| compound | system | functional | remark | result |
|---|---|---|---|---|
| initially bare TiN(100), after adding 8.4 O per nm² | one impact of a neutral 25 eV Ar atom, normal incidence, impact parameter 1.91 Å to O (0.2 Å above the top) and 0.89 Å to N (2.0 Å below the top), slab at 0 K | r2SCAN molecular dynamics | one trajectory, not a mean | largest kinetic energy acquired by a recoiling O atom of the target 0.65 eV |
| amorphous SiO<sub>2</sub> with 2.1 OSiMe3/nm² and 2.1 OH/nm² | one impact of a neutral 25 eV Ar atom, normal incidence, impact parameter 1.65 Å to H (1.5 Å above the top) and 0.92 Å to O (1.2 Å below the top), slab at 0 K | r2SCAN molecular dynamics | the total energy wasn't well conserved; one trajectory, not a mean; a learned potential made the glass | largest kinetic energy acquired by a recoiling O atom of the target 6.67 eV; largest kinetic energy acquired by a recoiling Si atom of the target 2.39 eV; largest kinetic energy acquired by a recoiling H atom of the target 1.14 eV; largest kinetic energy acquired by a recoiling C atom of the target 1.95 eV |